| compound | system | method | remark | lower limit of log₁₀[r_uptake(Cl-terminated Si)/r_uptake(SiO₂)] at 150 °C | lower limit of log₁₀[r_uptake(Cl-terminated Si)/r_uptake(SiO₂)] at 250 °C | lower limit of log₁₀[r_uptake(Cl-terminated Si)/r_uptake(SiO₂)] at 350 °C | high end of the range of log10(rate of uptake on Si with Cl termination / rate on SiO₂) at 150 °C | high end of the range of log10(rate of uptake on Si with Cl termination / rate on SiO₂) at 250 °C | high end of the range of log10(rate of uptake on Si with Cl termination / rate on SiO₂) at 350 °C |
|---|---|---|---|---|---|---|---|---|---|
| (2×1)-reconstructed Si(100) with each dimer atom capped by a single Cl compared with amorphous SiO₂ bearing 4.1 OH/nm² | initial uptake of bis(ethylbenzene)molybdenum with no inhibitor, under 10 Pa of precursor | transition-state theory on r²SCAN+rVV10 (no better than guessing on published processes) | this method missed its lab check on sticking probabilities; first steps on ideal surfaces, not a film's selectivity; one patch of a glass that a learned potential made; the limits are for a further step that takes 1 s or no time; the slab has a lower form; this approach missed its lab check on selectivity; uptake on Cl-terminated Si is rough; uptake on SiO2 is rough | -16.4 | -13.5 | -11.5 | -14.9 | -9.7 | -6.1 |